First-principles data

indium-doped Hf0.5Zr0.5O2 in the polar Pca2_1 phase, In on 12.5% of cation sites with compensating V_O on 3.12% of O sites, unstressed, a single quasi-random Hf14Zr14In4O62 supercell, uniform P reversal in which polar and spacer layers trade places by r2SCAN+rVV10 => V_TS per cation 33.89 Å³, calculated E_gap (at the transition state) 3.86 eV
bare (100)-oriented silicon surface with asymmetric dimers in a primitive (2×2) pattern, Al atom (bonded to C and 2 Cl, and to Si of the surface) of intact adsorbed AlMeCl2, areal coverage of 0.85 per square nanometer by r2SCAN ΔSCF on r2SCAN+rVV10 geometries (remark: not checked against measurements; at best metastable, as a reacted form is lower) => core-level Al 2p3/2 binding-energy shift (relative to Al bonded to C and 2 Cl in gaseous AlMeCl2) -2.15 eV, initial-state part of the Al 2p3/2 shift (relative to Al bonded to C and 2 Cl in gaseous AlMeCl2) 0.25 eV, final-state (screening) part of the Al 2p3/2 shift (relative to Al bonded to C and 2 Cl in gaseous AlMeCl2) -2.40 eV
the gas-phase dissociative electron attachment e⁻ + SeH(OEt) → Se(OEt)⁻ + H by CCSD(T)//ωB97X-D3(BJ) (remark: not checked against measurements) => 0 K thermochemical threshold energy 1.11 eV
binding of C4H4O6²⁻ to [Y(H2O)8]³⁺ in water to give [Y(C4H4O6)(H2O)5]⁺ and 3 H2O, ligand, in any protonation state: L-tartrate by PBE0-D3(BJ)/SMD//B3LYP-D4 with no outer waters (remark: the same calculation in ωB97M-V/SMD missed its lab check; the method's mean absolute error on like measurements is 8.8 log units) => log10 of the association constant at 25 °C 12.5
gaseous GaCl(NMe3), name: chloro(trimethylamine)gallium by ωB97M-V without VV10//ωB97X-D3(BJ) (remark: not checked against measurements) => mean static electronic polarizability ⟨α⟩ 15.0 Å³
gas-phase ion-pair dissociation e⁻ + HfCl3(NSi2H6) → HfCl2(NSi2H6)⁺ (rearranged) + Cl⁻ + e⁻ by ωB97M-V//ωB97X-D3(BJ) (remark: not checked against measurements) => 0 K thermochemical threshold energy 7.98 eV
low-density amorphous InGaZnO4 (5.53 g/cm³), O atom (bonded to 1 In, 1 Ga and 2 Zn; 3.28 Å from the defect) at an O vacancy (charge 0; the missing O was bonded to 3 In; nearest metals In at 1.8 Å, In at 2.3 Å, In at 2.3 Å, Ga at 3.6 Å and Zn at 3.6 Å) by DFT (r2SCAN) (remark: not checked against measurements; a learned potential made the glass; with the core hole its sign may differ) => O 1s XPS binding energy shift (initial-state approximation) referenced to the mean of all O sites in the defect-free film 0.71 eV, initial-state contribution to the O 1s binding energy shift, referenced to the same atom with no defect present 0.12 eV
the reaction Mo(NH3)(PF3)* → Mo(NH2)(PF3)* + H* on Mo/N-terminated β-Mo2N(001) by rev-vdW-DF2 => length of the breaking N-H bond in the transition state 1.39 Å, TS imaginary mode frequency with a frozen slab (absolute value) 1190 cm-1, Bader charge on the adsorbate in the transition state (net) -0.32 e, ΔE_ZPE‡ for the forward reaction -0.18 eV
the reaction Me-amd* → CH3NC(CH3)NCH2* + H* on Ir(111), Me-amd: N,N'-dimethylacetamidinate by optB88-vdW//rev-vdW-DF2 (remark: not checked against measurements) => surface reaction energy ΔE, each adsorbate in its own cell -0.25 eV
*CH3NH2 → *CH3NH + *H over Ru(10-15) by RPBE//rev-vdW-DF2 => barrier height from the adsorbed reactant to the transition state 0.90 eV, E_TS − E(gas-phase reactant) 0.04 eV
amorphous SiO2 with 4.1 OH per nm², reaction O-H* + Mo(cht)(CO)3 → O-Mo(CO)3(cht·H)* (Mo(cht)(CO)3 = tricarbonyl(cycloheptatriene)molybdenum) at a full inhibitor layer of butylphosphonic acid (bound by BuPO3H2 + OH* → PC4H10O3* + H2O; 3.4 per nm²), 1.45 nm² cell by HSE06-D3(BJ)//r2SCAN+rVV10 (remark: not checked against measurements; an unconfirmed saddle; one patch of a glass that a learned potential made; the slab has a lower form) => E_TS relative to the separated reactants 2.30 eV, surface reaction barrier starting from the adsorbed state 3.08 eV, shift of the transition-state energy by the inhibitor, inhibited less uninhibited surface, each at its best site 2.33 eV
interstitial O2 in an amorphous In–Ga–Zn oxide with atomic ratio In:Ga:Zn = 1:3:6, void-adjacent site average, E_F = E_CBM, vs. O2(g) by HISS (remark: a learned potential made the glass; not checked against measurements, and a related check on crystals missed; without dispersion) => defect formation energy, q = 0 0.75 eV, defect formation energy, q = -1 -0.42 eV, defect formation energy, q = -2 -1.56 eV
In-Ga-Zn oxide (amorphous, 4:1:1 metal atomic ratio), O atom (bonded to 2 Ga and 1 Zn; 2.48 Å from the defect) at an O vacancy holding one H (charge -1; as H on metal; the missing O was bonded to 1 In and 2 Ga; nearest metals Zn at 1.7 Å, In at 1.8 Å, In at 2.3 Å, In at 2.4 Å and Ga at 3.5 Å) by LAK on r2SCAN geometries (remark: such values missed their lab check; a learned potential made the glass; metals trap two of the electrons, and in HSE06 such forms are almost never as stable as charge +1) => C_Q(¹⁷O) 5.03 MHz
amorphous Ga-Zn mixed oxide with a molar Ga-to-Zn ratio of 1:2, O vacancy (charge +1; the missing O was bonded to 1 Ga and 3 Zn; nearest metals Ga at 1.7 Å, Zn at 1.8 Å, Zn at 2.6 Å, Zn at 2.6 Å and Zn at 3.5 Å) by DFT (r2SCAN) (remark: not checked against measurements; a learned potential made the glass; this form is never the stable one in HSE06) => rms EPR linewidth ΔB_rms (whole pattern, In, Ga and H hyperfine structure) 70.8 mT, standard deviation of the full EPR spectrum due to In, Ga and H hyperfine splittings excluding the largest-contributing nucleus 2.4 mT, spin PR (fraction of the ~160-atom supercell) 0.043
amorphous In-Zn mixed oxide with a molar In-to-Zn ratio of 1:3, Zn atom (neighbours O at 1.97, 2.02 and 2.07 Å; H at 1.66 Å; nearest metal Zn at 2.60 Å; 1.66 Å from the defect) at interstitial H (charge -1; as H on metal; nearest metals Zn at 1.7 Å, Zn at 1.7 Å, Zn at 2.9 Å, In at 2.9 Å and Zn at 3.1 Å) by HSE06 on r2SCAN geometries (remark: such values missed their lab check; a learned potential made the glass; usually not the lowest form at this charge) => C_Q (e²qQ/h) of ⁶⁷Zn 16.9 MHz, quadrupolar asymmetry 0.50
near-interfacial N-DB (backed by 2 Si, H added) in the Si3N4/Si(001) stack, 0.7 Å on the silicon side of interface no. 1 by hybrid DFT (HSE06) (remark: one site in one model; a lower structure may be missing; this method missed its lab check) => binding energy (positive if bound) relative to interstitial H 4.3 Å into the amorphous Si3N4 (Fermi level at mid-gap of Si) 1.37 eV, binding energy (positive if bound) relative to interstitial H 4.3 Å into the amorphous Si3N4 (Fermi level at the CBM of Si) 1.37 eV
W(CO)2* fragmentation step giving W(CO)* + CO* on an W(110) slab by rev-vdW-DF2 (remark: this method puts whole depositions too far uphill) => surface reaction energy ΔE, each adsorbate in its own cell 0.86 eV
gas-phase dissociative ionization e⁻ + SiI(OMe)2 → Si(OMe)2⁺ + I + 2 e⁻ by CCSD(T)//ωB97X-D3(BJ) (remark: not checked against measurements) => 0 K thermochemical threshold energy 9.80 eV
gas-phase dissociative electron attachment e⁻ + YCl3(SMe2) → YCl3⁻ + Me2S by B2GP-PLYP-D3(BJ)//ωB97X-D3(BJ) (remark: not checked against measurements) => 0 K thermochemical threshold energy -0.13 eV
In in place of one Pt atom 4.6 Å below the Pt(111) surface by r2SCAN+rVV10 on rescaled rev-vdW-DF2 geometries (remark: the same calculation in rev-vdW-DF2 missed its lab check on pure metals) => substitution energy E_sub with InH3 gas minus 3/2 H2 as the In reservoir and solid Pt as the Pt reservoir -3.72 eV
a free-standing (010) film of 6 cation layers cut from polar orthorhombic (Pca21) ZrO2, polar axis c, with 3 H2O taken up on each face per 27 Å² cell by r2SCAN+rVV10 (remark: the same calculation in HSE06 missed its lab check; some molecules are loosely bound and turn easily; sensitive to the arrangement of H; the k-mesh can miss a band edge) => IE from the bulk valence band edge (two-face mean) 6.36 eV
amorphous HfO2 with 6.7 OH per nm², reaction O-[C3H9Si]* + HfCp2Me2 → O-Hf(C5H5)2Me* + [C3H9Si]Me (HfCp2Me2 = bis(cyclopentadienyl)dimethylhafnium) at a full inhibitor layer of (dimethylamino)trimethylsilane (bound by SiMe3(NMe2) + H* → SiC3H9* + C2H7N; 2.5 per nm²), 1.19 nm² cell by HSE06-D3(BJ)//r2SCAN+rVV10 (remark: not checked against measurements; from a constrained structure, not a true saddle; one patch of a glass that a learned potential made) => E_TS relative to the separated reactants 3.00 eV, surface reaction barrier starting from the adsorbed state 3.87 eV
gas-phase reaction Rh(cod)Cp → RhCp + cod, cod: 1,5-cyclooctadiene by a collision-limit estimate on PBE0-D3(BJ) with Lindemann falloff (remark: not checked against measurements; the products need a change of spin) => log10 of the upper limit to the rate constant in s⁻¹ at 300 °C in 100 Pa of N2 -11.9
gas-phase ion-pair dissociation e⁻ + SiH2I2 → SiH2I⁺ + I⁻ + e⁻ by CCSD(T)//ωB97X-D3(BJ) (remark: not checked against measurements) => 0 K thermochemical threshold energy 7.68 eV
reaction CN* → C* + N* on Ni/Si-terminated NiSi(010) (axes b < a < c) by r2SCAN+rVV10//rev-vdW-DF2 (remark: not checked against measurements) => surface reaction energy ΔE, each adsorbate in its own cell -0.59 eV
germanium (Ge) (space group Fd-3m), N substituting for Ge at an extrinsic stacking fault (ESF) on (111), net charge 0, dopant plus its carrier, as at high doping levels by r2SCAN (VASP) => QTAIM charge of N in the site adjacent to the fault plane -1.2 e, minimum N–Ge separation for the site nearest the fault plane 2.134 Å, N off-site displacement (site nearest the fault plane) 0.00 Å, Bader charge of N far from the fault -1.2 e, smallest nitrogen–germanium separation well away from the fault 2.135 Å, distance of the N atom from its ideal site in the bulk-like region far from the fault 0.00 Å
Ru(cyclo[C(CHCH3)CHCHCHCH]) adsorbed on Al-terminated RuAl(100) precovered with 7.4 Al per nm², cell cross-section 1.07 nm^2 by r2SCAN+rVV10//rev-vdW-DF2 (remark: the same calculation in rev-vdW-DF2 missed its lab check on clean surfaces) => formation energy relative to Ru(s), CH4(g) and H2(g) 5.98 eV, ΔΔE_ads vs. clean surface (positive = weaker binding) -1.78 eV
wurtzite Al0.75Sc0.25N with 8.33% Ga on the cation sublattice, (0001) film, +3% biaxial strain, one Al32Sc12Ga4N48 SQS, lowest-barrier unconstrained switching path found, 48 f.u. by r2SCAN+rVV10 => V_TS per cation 23.01 Å³, lattice parameter ratio c/a of the transition-state structure 1.452, calculated E_gap (at the transition state) 2.90 eV
pristine Mo(110), reaction MoO2Cl2 → MoO2Cl* + Cl* at a full inhibitor layer of butanal (bound by butanal → C4H7O* + ½ H2; 5.9 per nm²), less one molecule per cell,, supercell area 1.54 nm², p_gas = 10 Pa by transition-state theory on optB88-vdW//r2SCAN+rVV10 (remark: not checked against measurements; from a constrained structure, not a true saddle; the adsorbed precursor is ionized, so this holds only at about one per cell; the product can fall back, so it assumes a further step that takes 1 s; the top may be a constrained point on the way into the layer; with estimated vibrations) => log10 of the net turnover frequency in s⁻¹ at 250 °C, neglecting competing reactions -4.1, log10 of the net turnover frequency in s⁻¹ at 400 °C, neglecting competing reactions -6.4, log10 of the net turnover frequency in s⁻¹ at 550 °C, neglecting competing reactions -7.8
gas-phase reaction Sb(NHMe)3 → SbH(NHMe)2 + HN=CH2 by CCSD(T)//PBE0-D3(BJ) (remark: not checked against measurements) => ΔH‡ (298 K), one step 203.4 kJ/mol
wurtzite gallium nitride (space group P6_3mc), Fe_Ga–Vac_N pair, charge +1, spin 5/2, about Cs symmetry, nucleus: N with 1 Fe at 1.94 Å and 3 Ga at 1.95 to 1.96 Å, 1.94 Å from the atom with the most spin by hybrid DFT (HSE06) => isotropic ¹⁴N hfcc 4.74 MHz, axial part b of the ¹⁴N hyperfine interaction (A∥ = a_iso + 2b) 0.85 MHz, ¹⁴N nuclear quadrupole coupling constant -0.56 MHz, η_EFG 0.42, Voronoi atomic spin population ρ 0.175 electrons, integrated s spin density inside the atomic PAW sphere 0.009 electrons
alpha-Al2O3 (space group R-3c), C on Al's site next to interstitial O, charge +2, spin 1/2, about C1 symmetry, nucleus: Al with 6 O at 1.82 to 2.00 Å, 1.92 Å from the atom with the most spin by PBEsol on HSE06 geometries (remark: the sign means little, as η is near 1) => ²⁷Al C_Q -4.03 MHz